Simulation summary

Within transition-state theory on ωB97M-V//r2SCAN+rVV10, H2O adsorbed on a full inhibitor layer of ethanethiol (bound by EtSH + OH* → C2H5S* + H2O; 3.3 per nm²) on amorphous HfO2 with 6.7 OH per nm² (1.19 nm² cell) (remark: r2SCAN+rVV10 missed its lab check on layers' densities and losses; one patch of a glass that a learned potential made; the reference surface relaxed to a lower form) is found to have a molecular desorption activation energy from the local Arrhenius slope at 250 °C of 0.61 eV, a log10(k<sub>des</sub>/s⁻¹) for molecular desorption at 150 °C of 8.7, a log10(k<sub>des</sub>/s⁻¹) for molecular desorption at 250 °C of 10.1, a log10(k<sub>des</sub>/s⁻¹) for molecular desorption at 350 °C of 11.0 and a log10(k<sub>des</sub>/s⁻¹) for molecular desorption at 450 °C of 11.7.
Within transition-state theory on rev-vdW-DF2//r2SCAN+rVV10, the reaction Ru(tmm)(CO)3 → Ru(tmm)(CO)2* + CO (Ru(tmm)(CO)3 = tricarbonyl(trimethylenemethane)ruthenium) at a full inhibitor layer of bis(dimethylamino)dimethylsilane (bound by SiMe2(NMe2)2 + H* → SiC4H12N* + C2H7N; 0.7 per nm²) on SiOCH, modeled as methylated amorphous SiO<sub>2</sub> with 2.8 Si-CH<sub>3</sub> and 1.4 OH per nm² (1.45 nm² supercell, gas pressure 10 Pa) (remark: not checked against measurements; a spectator ligand has slipped on or left its metal; from a constrained structure, not a true saddle; one patch of a glass that a learned potential made; the constraint may raise the top; the slab may have a lower form; the true top may be higher; with estimated vibrations) is found to have a log10 of the first-order rate constant for reaction of the adsorbed species, in s⁻¹, at 250 °C of -11.5.
Within transition-state theory on optB88-vdW//r2SCAN+rVV10, the reaction [C6H5N]H* + Hf(OiPr)4 → [C6H5N]Hf(OiPr)3* + iPrOH (Hf(OiPr)4 = tetraisopropoxohafnium) at a full inhibitor layer of aniline (bound by aniline → C6H6N* + ½ H2; 2.7 per nm²) on clean (110) facet of W (1.48 nm² supercell, gas pressure 10 Pa) (remark: not checked against measurements; an unconfirmed saddle; with estimated vibrations) is found to have an Arrhenius activation energy of the reaction from the adsorbed state at 250 °C of 0.92 eV, a log10 of the first-order rate constant for reaction of the adsorbed species, in s⁻¹, at 250 °C of 1.5, a log10 of the back-reaction rate constant in s⁻¹ at 250 °C of 6.8 and a decadic logarithm of the reaction probability per incident molecule at 250 °C of -4.2.
The reaction Ta(NtBu)(NMe2)3 → C10H26N4Ta* + H* (by C-H scission; Ta(NtBu)(NMe2)3 = (tert-butylimido)tris(dimethylamido)tantalum) at a full inhibitor layer of aniline (bound by aniline → C6H6N* + ½ H2; 2.6 per nm²) on bare Mo(110) (1.54 nm² cell, gas at 10 Pa) was studied in transition-state theory on optB88-vdW//r2SCAN+rVV10 (remark: not checked against measurements; an unconfirmed saddle; with estimated vibrations), where its log10 of the first-order rate constant for reaction of the adsorbed species, in s⁻¹, at 250 °C equals -6.4.
The reaction N-H* + MoF6 → N-MoF5* + HF on TiN(111), with a full layer of NH in the places of the next N (0.93 nm² cell) was studied in optB88-vdW//r2SCAN+rVV10 (remark: not checked against measurements), where its adsorbed-product state energy with respect to the isolated reactants equals -1.71 eV, its ΔE<sub>rxn</sub> (separated reactants → separated products) equals -1.14 eV and its ΔE<sub>des</sub> (gaseous product) equals 0.57 eV.
The reaction Ru(EtCp)2 → C14H17Ru* + H* (by C-H scission; Ru(EtCp)2 = bis(ethylcyclopentadienyl)ruthenium) at a full inhibitor layer of aniline (bound by aniline → C6H6N* + ½ H2; 3.3 per nm²) on clean (10-10) facet of Ru (surface cell area 0.92 nm²) was studied in r2SCAN+rVV10 (remark: not checked against measurements; crowded by its periodic images; r2SCAN+rVV10's magnetism here may be an artefact; the inhibitors move aside, over an unknown barrier), where its activation barrier relative to the adsorbed state equals 2.36 eV.
Within transition-state theory on r2SCAN+rVV10, the reaction Ru(tmm)(CO)3 → Ru(tmm)(CO)2* + CO* (Ru(tmm)(CO)3 = tricarbonyl(trimethylenemethane)ruthenium) at a full inhibitor layer of (dimethylamino)dimethyl(octyl)silane (bound by SiMe2(nOct)(NMe2) → SiC12H28N* + ½ H2; 1.3 per nm²), less one molecule per cell, on clean (111) facet of Cu (1.48 nm² supercell, gas pressure 10 Pa) (remark: not checked against measurements; with estimated vibrations) is found to have an Arrhenius activation energy of the reaction from the adsorbed state at 250 °C of 0.42 eV, a log10 of the first-order pre-exponential factor for reaction of the adsorbed species in s⁻¹ at 250 °C of 13.1, a log10 of the first-order rate constant for reaction of the adsorbed species, in s⁻¹, at 250 °C of 9.0, a log10 of the back-reaction rate constant in s⁻¹ at 250 °C of 5.0 and a log10 of the forward rate per site in s⁻¹ at 250 °C, ignoring the reverse reaction of 4.2.
Within transition-state theory on r2SCAN+rVV10, the reaction Ru(PhEt)* + H2 → Ru(H2)* + PhEt (with the co-reactant's H-H bond parted) on AlN(0001), with NH2 on three in four of the top Al atoms and NH3 on the rest, carrying the product of Ru(PhEt)(Et-chd) → Ru(PhEt)* + Et-chd (1.00 nm² supercell, gas pressure 10 Pa) (remark: not checked against measurements; a higher saddle may lie on the way; a lower path may exist; includes a rearrangement of the surface; the polar slab has an unscreened field; the precursor's own reaction is doubtful) is found to have an Arrhenius activation energy of the reaction from the adsorbed state at 250 °C of 0.93 eV, a log10 of the first-order pre-exponential factor for reaction of the adsorbed species in s⁻¹ at 250 °C of 11.5 and a log10 of the first-order rate constant for reaction of the adsorbed species, in s⁻¹, at 250 °C of 2.5.
MoCl5 adsorbed on a-Al<sub>2</sub>O<sub>3</sub> with 7.2 F/nm² (surface cell area 1.11 nm²) was studied in r2SCAN+rVV10 (remark: includes a rearrangement of the surface; one patch of a glass that a learned potential made; the adsorbed molecule has a nearly broken bond; the slab has a lower form), where its μ<sub>cell</sub>(after adsorption) − μ<sub>cell</sub>(before adsorption), positive for the positive end outward equals 0.05 e Å, its ZPE correction to the adsorption energy equals 0.03 eV and its entropy of adsorption in the harmonic approximation at 250 °C and 1 bar equals -188 J/(mol K).
Bis(ethylbenzene)molybdenum adsorbed on amorphous MoO<sub>3</sub> with 4.1 OH/nm² (model of the native oxide on Mo) (1.46 nm² supercell, gas pressure 10 Pa) was studied in transition-state theory on HSE06-D3(BJ)//r2SCAN+rVV10 (remark: not checked against measurements; one patch of a glass that a learned potential made), where its log₁₀ of the equilibrium fractional surface coverage of the undissociated molecule at 250 °C, reactions excluded equals 0.0.
Within transition-state theory on r2SCAN+rVV10, HfCl4 adsorbed on a full inhibitor layer of butanethiol (bound by BuSH + OH* → C4H9S* + H2O; 3.8 per nm²) on native-oxide model for ruthenium consisting of a disordered RuO<sub>2</sub> layer on Ru(0001) with 3.8 OH per square nanometre (1.57 nm² supercell, gas pressure 10 Pa) (remark: not checked against measurements; one patch of a glass that a learned potential made; with estimated vibrations) is found to have a log₁₀ of the equilibrium fractional surface coverage of the undissociated molecule at 250 °C, reactions excluded of -1.8.
Within transition-state theory on optB88-vdW//r2SCAN+rVV10, the reaction Hf(MeCp)2Me(OMe) → Hf(MeCp)2(OMe)* + Me* (opening one of the surface's Si-N bonds; Hf(MeCp)2Me(OMe) = methoxo(methyl)bis(methylcyclopentadienyl)hafnium) on amorphous Si<sub>3</sub>N<sub>4</sub> with F and NH surface densities of 4.3 and 4.3 nm⁻², respectively (1.16 nm² supercell, gas pressure 10 Pa) (remark: r2SCAN+rVV10 missed its lab check on sticking probabilities; its edge-sharing tetrahedra may be unusually reactive; one patch of a glass that a learned potential made; the product can fall back, so it assumes a further step that takes 1 s; the saddle may be that of another motion; the slab has a lower form; with estimated vibrations) is found to have a base-10 logarithm of the per-site net rate in s⁻¹ at 150 °C, assuming no competing reactions of -5.9, a base-10 logarithm of the per-site net rate in s⁻¹ at 250 °C, assuming no competing reactions of -5.7, a base-10 logarithm of the per-site net rate in s⁻¹ at 350 °C, assuming no competing reactions of -6.1 and a base-10 logarithm of the per-site net rate in s⁻¹ at 450 °C, assuming no competing reactions of -7.5.
Mo(CO)6 adsorbed on clean CoSi<sub>2</sub>(111) terminated by a Si-Co-Si trilayer (1.10 nm² supercell, gas pressure 10 Pa) was studied in transition-state theory on r2SCAN+rVV10 (remark: not checked against measurements; a lower, reacted state exists; includes a rearrangement of the surface; the adsorbed molecule has a nearly broken bond), where its log₁₀ of the equilibrium fractional surface coverage of the undissociated molecule at 250 °C, reactions excluded equals -7.3.
The reaction C2H3O2* + H2 → AcOH + H* at a full inhibitor layer of acetic acid (bound by AcOH → C2H3O2* + ½ H2; 5.2 per nm²) on bare cubic TaN(100), distorted (1.54 nm² cell, gas at 10 Pa) was studied in transition-state theory on r2SCAN+rVV10 (remark: this method missed its lab check on layers' densities and losses; a structure isn't fully relaxed; the ideal slab's distortion is peculiar to this cell; the top comes before the co-reactant splits), where its base-10 logarithm of the per-site net rate in s⁻¹ at 150 °C, assuming no competing reactions equals -26.0, its base-10 logarithm of the per-site net rate in s⁻¹ at 250 °C, assuming no competing reactions equals -19.5, its base-10 logarithm of the per-site net rate in s⁻¹ at 350 °C, assuming no competing reactions equals -15.1 and its base-10 logarithm of the per-site net rate in s⁻¹ at 450 °C, assuming no competing reactions equals -12.0.
Within rev-vdW-DF2//r2SCAN+rVV10, bis(ethylcyclopentadienyl)ruthenium adsorbed on a full inhibitor layer of butylphosphonic acid (bound by BuPO3H2 → PC4H10O3* + ½ H2; 5.4 per nm²) on clean (0001) facet of Co (surface cell area 1.47 nm²) (remark: not checked against measurements) is found to have an energy of molecular adsorption, with negative values meaning bound of -0.44 eV.
The initial uptake of tetraisopropoxohafnium with no inhibitor on TiN(111), with a full layer of O in the places of the next N, and H on one O in three versus amorphous SiO2 with 4.1 OH per nm² (precursor at 10 Pa) was studied in transition-state theory on optB88-vdW//r2SCAN+rVV10 (no better than guessing on published processes) (remark: r2SCAN+rVV10 missed its lab check on sticking probabilities; first steps on ideal surfaces, not a film's selectivity; one patch of a glass that a learned potential made; the slab has a lower form; this approach missed its lab check on selectivity; uptake on oxidised TiN may be too high), where its log10(rate on oxidised TiN / rate on SiO<sub>2</sub>) at 150 °C equals 0.0, its log10(rate on oxidised TiN / rate on SiO<sub>2</sub>) at 250 °C equals 0.0 and its log10(rate on oxidised TiN / rate on SiO<sub>2</sub>) at 350 °C equals 0.0.
Within optB88-vdW//r2SCAN+rVV10, the reaction MoO2Cl2 → MoO2Cl2* (in which the surface's Ge-Ge bond parts) on 2×1-reconstructed Ge(100) with both atoms of each dimer terminated by one H apiece (surface cell area 1.28 nm²) (remark: r2SCAN+rVV10 missed its lab check on barriers; its electronic state is in doubt) is found to have an activation barrier relative to the adsorbed state of 1.21 eV and an apparent activation energy relative to the separated reactants of 0.68 eV.
The reaction Ru(EtCp)* + H2 → RuH(EtCp)* + H* (with that H on an atom that held the fragment) on hydroxylated monoclinic ZrO2(-111), with 4.5 bridging OH per nm², carrying the product of O-H* + Ru(EtCp)(dmpd) → O-Ru(EtCp)* + Hdmpd (surface cell area 1.33 nm²) was studied in HSE06-D3(BJ)//r2SCAN+rVV10 (remark: not checked against measurements; the reference surface relaxed to a lower form; the surface rearranged as it relaxed), where its adsorbed-product state energy with respect to the isolated reactants equals -0.99 eV.